DFT results

According to HSEsol, LaCoNb2O7Br (P4/mmm, #123) (+1.5% isotropic strain within the (001) plane) has a largest atomic spin magnetic moment of 2.693 Bohr magnetons.